With r2SCAN+rVV10, we obtain for a surface N atom (bonded to 3 Ga, and to Ga of the adsorbate; level with the adsorbate-free surface's top heavy atom; one of 2 alike) beside reacted GaMe3 (split into CH3Ga (on Ga and N) and 2 × CH3 (on Ga)) on clean GaN(10-10) (coverage 1.01 per nm²) (remark: other products may be lower) a min. N-Ga bond distance of 1.94 Å, a d_max(N–Ga) of 2.02 Å and a distance from surface N to the bonded Ga atom of the adsorbate of 1.95 Å.